When a C atom (in C3H9Si; bonded to 3 H and Si; one of 3 alike) of reacted SiMe3Cl (split into C3H9Si (on O) and Cl (on La)) on bare h-La2O3(0001) (at a coverage of 0.83/nm²) is calculated with r²SCAN+rVV10 (remark: other products may be lower), the shortest bond length C-H is 1.09 Å, the longest bond length C-H is 1.10 Å, the bond length C-Si is 1.87 Å and the height above the adsorbate-free surface's top heavy atom is 2.7 Å. We ran r²SCAN+rVV10 on a C atom (in C16H40N4Ta, which has no bond to the surface; bonded to 2 H, N and C; one of 6 alike) of reacted Ta(NtBu)(NEt2)3 (turned into C16H40N4Ta (with H from the slab, with no bond to the surface)) on β-Si3N4(0001) with 6.0 OH and 6.0 NH per nm² (coverage 0.67 per nm²) (remark: the surface is metastable, as it has a lower form; other products may be lower) and found that its shortest bond length C-H is 1.09 Å, its longest bond length C-H is 1.10 Å, its bond length C-N is 1.46 Å, its bond length C-C is 1.53 Å and its height above the adsorbate-free surface's top heavy atom is 4.1 Å. We ran r²SCAN+rVV10 on a C atom (bonded to 3 H and Si; one of 6 alike) of intact adsorbed SiMe3(NHSiMe3) on clean NiSi(010) surface (indexed in Pnma with b as the shortest axis) (at a coverage of 0.44/nm²) (remark: the thin slab distorts; the surface is metastable, as it has a lower form; at best metastable, as a reacted form is lower) and found that its shortest bond length C-H is 1.09 Å, its longest bond length C-H is 1.11 Å, its bond length C-Si is 1.85 Å and its height above the adsorbate-free surface's top heavy atom is 2.3 Å. We ran r²SCAN+rVV10 on a C atom (in C6H18N3Ti; bonded to 3 H and N; one of 6 alike) of the adsorbed product of the step O-H* + Ti(NMe2)4 → O-Ti(NMe2)3* + HNMe2 on hydroxylated monoclinic ZrO2(-111), with 4.5 bridging OH per nm² (coverage 0.75 per nm²) (remark: the product may have lower forms) and found that its shortest bond length C-H is 1.09 Å, its longest bond length C-H is 1.10 Å, its bond length C-N is 1.46 Å and its height above the adsorbate-free surface's top heavy atom is 1.7 Å. We ran r²SCAN+rVV10 on a C atom (in C6H16N2Zr; bonded to 3 H and N; one of 2 alike) of the adsorbed product of the step O-H* + O-Zr(NEtMe)3* → (O)2Zr(NEtMe)2* + HNEtMe (earlier: Zr(NEtMe)4 binds at O-H and loses NEtMe as HNEtMe) on amorphous SiO2 with 4.1 OH per nm² (coverage 0.69 per nm²) (remark: one small patch, and a learned potential made the glass; the surface is metastable, as it has a lower form; the product may have lower forms) and found that its shortest bond length C-H is 1.09 Å, its longest bond length C-H is 1.10 Å, its bond length C-N is 1.45 Å and its height above the adsorbate-free surface's top heavy atom is -0.5 Å. When a C atom (in C2H6Al; bonded to 3 H and Al, and to Ti of the surface) of reacted AlHMe2 (split into C2H6Al (on Si and Ti) and H (on Si and Ti)) on clean C54 TiSi2(001) surface (at a coverage of 0.64/nm²) is calculated with r²SCAN+rVV10 (remark: the thin slab distorts; the surface is metastable, as it has a lower form; other products may be lower), the shortest bond length C-H is 1.09 Å, the longest bond length C-H is 1.11 Å, the bond length C-Al is 2.00 Å, the bond length C-Ti (to the surface) is 2.72 Å and the height above the adsorbate-free surface's top heavy atom is 2.7 Å. When a C atom (bonded to 3 H and C; 4.2 Å above the adsorbate-free surface's top heavy atom) of intact adsorbed ZnEt2 on clean W(110) surface (at a coverage of 0.88/nm²) is calculated with r²SCAN+rVV10 (remark: at best metastable, as a reacted form is lower), the shortest bond length C-H is 1.09 Å, the longest bond length C-H is 1.10 Å and the bond length C-C is 1.52 Å. We ran r²SCAN+rVV10 on a C atom (bonded to 3 H and N; one of 6 alike) of intact adsorbed ZrCp(NMe2)3 on bare Cu(111) (coverage 0.67 per nm²) and found that its shortest bond length C-H is 1.09 Å, its longest bond length C-H is 1.10 Å, its bond length C-N is 1.46 Å and its height above the adsorbate-free surface's top heavy atom is 2.8 Å. When a C atom (in C3H7O; bonded to 3 H and C; one of 2 alike) of reacted iPrOH (split into C3H7O (on Zn) and H (on O)) on ZnO(0001) (wurtzite, hydroxylated, 5.6 bridging OH/nm²) (at a coverage of 0.92/nm²) is calculated with r²SCAN+rVV10 (remark: the slab has an unscreened polarization field; other products may be lower), the shortest bond length C-H is 1.09 Å, the longest bond length C-H is 1.10 Å, the bond length C-C is 1.53 Å and the height above the adsorbate-free surface's top heavy atom is 1.8 Å. We ran r²SCAN+rVV10 on a C atom (in C12H35HfN4; bonded to 2 H, N and C; one of 4 alike) of reacted Hf(NEtMe)4 (turned into C12H35HfN4 (with H3 from the slab, on O)) on TiN(111), with a full layer of O in the places of the next N, and H on one O in three (coverage 0.62 per nm²) (remark: an idealized termination; other products may be lower) and found that its shortest bond length C-H is 1.09 Å, its longest bond length C-H is 1.10 Å, its bond length C-N is 1.50 Å, its bond length C-C is 1.51 Å and its height above the adsorbate-free surface's top heavy atom is 2.7 Å. We ran r²SCAN+rVV10 on a C atom (bonded to 3 H and C) of intact adsorbed acetic acid on bare, unpassivated amorphous Al2O3 (at a coverage of 0.90/nm²) (remark: one small patch, and a learned potential made the glass; at best metastable, as a reacted form is lower) and found that its shortest bond length C-H is 1.09 Å, its longest bond length C-H is 1.10 Å, its bond length C-C is 1.48 Å and its height above the adsorbate-free surface's top heavy atom is 1.8 Å. We ran r²SCAN+rVV10 on a C atom (bonded to 3 H and N; one of 2 alike) of intact adsorbed SiH3(NMe2) on clean Al(111) surface (at a coverage of 0.91/nm²) and found that its shortest bond length C-H is 1.09 Å, its longest bond length C-H is 1.10 Å, its bond length C-N is 1.49 Å and its height above the adsorbate-free surface's top heavy atom is 3.3 Å. We ran r²SCAN+rVV10 on a C atom (in C8H25N4Sn; bonded to 3 H and N; one of 8 alike) of reacted Sn(NMe2)4 (turned into C8H25N4Sn (with H from the slab, on Hf and O)) on hydroxylated monoclinic HfO2(001), with 7.6 bridging OH per nm² (coverage 0.95 per nm²) (remark: other products may be lower) and found that its shortest bond length C-H is 1.09 Å, its longest bond length C-H is 1.11 Å, its bond length C-N is 1.44 Å and its height above the adsorbate-free surface's top heavy atom is 4.8 Å.